SnTe (P6₃/mmc) was studied in HSE12s, where its DOS near E_F (about ±0.2 eV) equals 0.109 states/eV per atom.

Within SCAN, 3R-TaSe₂ (4 GPa) is found to have a DOS near E_F (about ±0.2 eV) of 0.746 states/eV per atom and an average electron speed at the Fermi level of 2.966 10⁵ m/s.

LaRuGeSi (P21/m) was studied in LDA, where its DOS near E_F (about ±0.2 eV) equals 0.417 states/eV per atom.

Within GGA-PBEsol, AgSn₄ (Ccce) (remark: doubtful) is found to have a DOS near E_F (about ±0.2 eV) of 0.472 states/eV per atom.